crystal, space group, case, functional, remark, result
hydroxylated m-HfO₂(1̄11) with terminal and bridging OH coverages of 2.3 and 2.3 nm⁻², -, "O atom (in C6H14O2Ti; bonded to C and Ti, and to Hf of the surface) of the adsorbed product of the step O-H* + O-Ti(OiPr)3* → (O)2Ti(OiPr)2* + iPrOH (earlier: Ti(OiPr)4 binds at O-H and loses OiPr as iPrOH), coverage = 0.76/nm2", PBEsol ΔSCF on r2SCAN+rVV10 geometries, "its lab check passed, but had no case like this; the product may have lower forms", binding energy Eb of the oxygen 1s level with respect to the vacuum level of the surface without adsorbates (calibrated to one measured line) 536.03 eV; XPS chemical shift of O 1s from the substrate component 0.68 eV
"Si(100)-(2×1), with one OH and one H on each dimer, and every OH on the same side of the row", -, "C atom (in CH2; bonded to 2 H, and to 2 Si of the surface) of reacted CH2 (inserted into a surface Si-Si bond), coverage 0.85 per nm²", r2SCAN+rVV10, "the surface is metastable, as it has a lower form; other products may be lower", internuclear distance of the carbon-hydrogen bond 1.10 Å; shortest adsorbate–surface C–Si distance 1.88 Å; C-Si bond length to surface (max) 1.89 Å; z coordinate relative to the highest non-hydrogen atom of the slab without adsorbate -0.5 Å
zincblende gallium monoarsenide, F4̄3m, "Os incorporated on the Ga sublattice, most stable geometry for each charge state", DD-r2SCAN, the spin is unsure, "acceptor ionization energy (0/1-) 1.22 eV; dε(0/-1)/dP, referenced to the VBM 8 meV/GPa; pressure coefficient of EC − ε(0/-1) 106 meV/GPa"
BN (boron nitride), F4̄3m, Ir incorporated on the B sublattice, r2SCAN with HSE06 band edges, a charge may not be stable, lowest value of q among the stable charge states -2 e
low quartz (silicon(IV) oxide), -, "complex formed by Sn incorporated on the Si sublattice and a vacancy on the Si sublattice, spin magnetic moments of 0 and 1 μB in charge states -2 and -3, respectively", r2SCAN, "the same atoms are lower as another defect; a lower electronic state was found; it has rearranged away from the named sites; one charge is never the lowest (negative U); an unsure charge correction; one vibration describes it poorly; from an extrapolated curve; such barriers missed their lab check, and real ones can be far lower", Marcus barrier for electron capture in charge state -2 0.62 eV
gaseous SrBr, -, name: strontium monobromide, binary-encounter-Bethe (BEB) theory on G0W0 levels//ωB97X-D3(BJ), not checked against measurements, total electron-impact ionization cross section at 8 eV 1.39 Å²; total electron-impact ionization cross section at 10 eV 2.47 Å²; total electron-impact ionization cross section at 12 eV 4.21 Å²; total electron-impact ionization cross section at 15 eV 6.31 Å²; total electron-impact ionization cross section at 20 eV 8.44 Å²; total electron-impact ionization cross section at 30 eV 10.2 Å²
the reaction Si2Cl6* → 2 SiCl3* on Si-terminated tetragonal MoSi2(112) precovered with 3.2 N(CH3)2 per nm², -, 1.24 nm² cell, RPBE//rev-vdW-DF2, the clean surface's value is doubtful; DFT didn't follow the whole path; further bonds break past the saddle, "transition-state energy relative to that on the clean surface, both referenced to the gas phase 2.82 eV"
"loss of one H atom from adsorbed CH₃CH₂OH to the Ru(0001) surface, leaving CH₃CHOH* and H*, at a CO precoverage of 9.8 per nm²", -, simulation cell of 1.02 nm² in the surface plane, RPBE//rev-vdW-DF2, "the barrier may be too high, as the path starts above the reactants' lowest state; any barrier to entering the layer is left out", TS energy vs. gas-phase reactant 1.96 eV
amorphous Ga-Zn oxide (Ga:Zn = 2:1), -, "O atom (of a hydroxyl; neighbours Ga at 1.88 Å (which has 5 O), Zn at 2.09 Å (5 O); H at 0.966 Å; 0.97 Å from the defect) at interstitial H (charge -1; as a hydroxyl; nearest metals Ga at 2.4 Å, Zn at 2.7 Å, Ga at 2.7 Å, Ga at 3.0 Å and Zn at 3.1 Å)", HSE06 on r2SCAN geometries, such values missed their lab check; a learned potential made the glass; metals trap two of the electrons, ¹⁷O C_Q -6.87 MHz; quadrupolar asymmetry parameter ηQ 0.52
amorphous oxide with a metal composition of In:Ga:Zn = 2:1:2, -, metal with the most spin at an O vacancy holding one H (charge 0; with one electron trapped on metals), LAK on r2SCAN geometries, not checked against measurements; a learned potential made the glass; the isotropic part lacks core polarization; such forms are almost never the stable ones; some sites may ionize in a larger cell; some sites have a separate and much higher structure than the next lower charge's, "isotropic ¹¹⁵In hfcc, mean across 8 sites where it is In 4522 MHz; Fermi-contact term of the ¹¹⁵In hyperfine interaction (lowest value among 8 sites where that atom is In) 1855 MHz; ¹¹⁵In isotropic hyperfine parameter a_iso (upper end of the range over 8 sites where that metal is In) 6950 MHz; 1σ scatter of the ¹¹⁵In Fermi contact term A_iso across 8 sites where that is In 1984 MHz; ¹¹⁵In Fermi-contact hyperfine coupling, mean of the 3 sites with 3 bonded O 5518 MHz; ¹¹⁵In Fermi-contact hyperfine coupling, mean of the 5 sites with 4 bonded O 3924 MHz"
clean Mo(110), -, "Ru atom (bonded to 5 O, and to 2 Mo of the surface) of intact adsorbed Ru(acac)3, coverage = 0.65/nm2", r2SCAN ΔSCF on r2SCAN+rVV10 geometries, "its lab check passed, but had no case like this; partly dissociated, with a bond stretched by over 18%; its calibration, in a metal, may not carry over; at best metastable, as a reacted form is lower; less sure for a transition metal in a compound", "Ru 3d5/2 BE (vs. EF, one-point calibration to experiment) 280.33 eV"
monoclinic ZrO2, P21/c, "Ga on Zr's site next to Nb on Zr's site, charge -1, spin 1/2, about C1 symmetry, nucleus: Zr with 7 O at 2.06 to 2.27 Å, 3.43 Å from the atom with the most spin", r2SCAN on HSE06 geometries, -, net spin within the atom's Voronoi cell 0.009 electrons
O incorporated interstitially just under the mixed Si–Ti termination of TiSi(210), -, "axes b < c < a, the most weakly bound atom of an adsorbed layer of 10.3 O atoms/nm² (10 per cell), with the others left on the surface, most stable site 2.15 to 4.3 Å deep", rev-vdW-DF2, this method missed its lab check on pure metals, relative energy (on-surface oxygen taken as zero) 1.83 eV
wurtzite ZnO, P63mc, "Ga on Zn's site next to a vacancy of Zn, in its lowest form at each charge", HSEsol, not checked against measurements, "(1+/0) defect level above the top of the valence band 0.35 eV; dε(+1/0)/dP, referenced to the VBM -18 meV/GPa; pressure coefficient of EC − ε(+1/0) 33 meV/GPa"
"H₂S-covered zinc-blende ZnS(110) (one molecule per topmost Zn, degree of dissociation into SH and H equal to 1/3)", -, "band of the bend of SH bonded to three Zn (the higher in wavenumber of 2 such; one mode per cell) at the reacting site after the step S-H* + HfCl4 → S-HfCl3* + HCl, lateral cell size 1.2 nm²", rev-vdW-DF2, the product may have lower forms, harmonic frequency 659 cm-1
amorphous In-Ga oxide (In:Ga = 2:1), -, "O atom (bonded to 3 In and 1 Ga; 3.54 Å from the defect) at interstitial H (charge -1; as a hydroxyl; nearest metals Ga at 2.4 Å, In at 2.5 Å, In at 2.6 Å, In at 2.6 Å and In at 2.9 Å)", HSE06 on r2SCAN geometries, "such values missed their lab check; a learned potential made the glass; it may ionize in a larger cell; metals trap two of the electrons, and in HSE06 such forms are almost never as stable as charge +1", ¹⁷O C_Q 3.28 MHz
reaction of Ti(CH₃CH(CH₃)O)4 with Si₂H₆ in the gas phase to give TiH(CH₃CH(CH₃)O)3 and CH₃CH(CH₃)OSiH₂SiH₃, -, -, transition-state theory with Eckart tunneling on ωB97M-V//ωB97X-D3(BJ), not checked against measurements, log10(k∞/k_coll) at 100 °C -13.2; log10(k∞/k_coll) at 200 °C -11.8; log10(k∞/k_coll) at 300 °C -10.9; log10(k∞/k_coll) at 400 °C -10.3
polar o-ZrO₂ with 6.25% of the cations replaced by Nd and 1.56% of the O sites left vacant as compensation, -, "(001) layer under equibiaxial strain of 0%, one Zr₃₀Nd₂O₆₃ special quasi-random cell, domain-wall-free switching with interchange of spacer and polar sublayers", r2SCAN+rVV10, this method missed its lab check; real films switch at far lower fields, "forward intrinsic coercive field (maximum-slope estimate from the switching path) 8.1 MV/cm; backward-switching intrinsic Ec, from the steepest gradient of the energy–polarization path 3.1 MV/cm"
amorphous indium gallium oxide with an atomic In:Ga ratio of 1:5, -, "O atom (bonded to 3 Ga at 1.84 to 2.02 Å), sample 7, generated by quenching, no defect introduced", r2SCAN with semicore states, such values missed their lab check; a learned potential made the glass, ¹⁷O C_Q 4.68 MHz
sapphire (aluminum(III) oxide), -, "Mo incorporated on the Al sublattice, charge 0, spin 3/2, about C3 symmetry, nucleus: Al with 6 O at 1.84 to 1.98 Å, 3.53 Å from the atom with the most spin, mean of 3 alike", DD-PBE0 on HSE06 geometries, the isotropic part lacks core polarization, isotropic component of the aluminum-27 hyperfine interaction 3.95 MHz; b(²⁷Al) = (A∥ − A_iso)/2 0.60 MHz
S adatom on Pt(100), -, -, r2SCAN+rVV10, -, "shortest interatomic distance to Pt at the top of the lowest hopping barrier 2.19 Å; height h at the TS of the most favorable hop, above the top atom of the clean surface 1.71 Å; Bader charge at the transition state for the most favourable hop -0.11 e; unsigned Hirshfeld spin moment of the adatom in the transition state for the easiest hop 0.00 Bohr magnetons"
single Pb adatom on uncoated GaN(101̄0), -, -, r2SCAN+rVV10, -, shortest adatom–N bond length at the global-minimum site 2.30 Å; elevation above the unadsorbed surface's outermost atom at the energetically lowest site 2.03 Å; net atomic charge from Bader analysis at the most stable site 0.59 e; magnitude of the adatom's Hirshfeld magnetic moment (spin only) at the lowest-energy site 0.00 Bohr magnetons
reaction Co(EtCp)2* → Co(cyclo[C(CHCH3)CHCHCHCH])(EtCp)* + H* on Si-terminated CoSi2(111) precovered with 8.1 H per nm², -, simulation cell of 1.49 nm² in the surface plane, harmonic transition-state theory on RPBE//rev-vdW-DF2, "the layer has a lower arrangement that the search missed; any barrier to entering the layer is left out; may be too fast, as any rise to the separated fragments isn't counted", "log10 of the reactive sticking probability at 300 °C, assuming no blocking by the layer -18.3"
"initially bare Ge(100), with buckled dimers (p(2×2)), then modified (added O: 0.8 per nm²)", -, "recoil ejection of GeO from the surface, kick along the outward normal to the group GeO as a whole with ligands that it shared with its neighbours, which has 2 Ge-Ge and 1 O-Ge bonds to the surface and whose Ge lies 0.07 Å below the highest atom, 1.28 nm² cell at 0 K", r2SCAN, this method missed its lab check on differences between elements' cohesive energies, rigid separation energy of neutral GeO from the surface (no atoms relaxed) 4.45 eV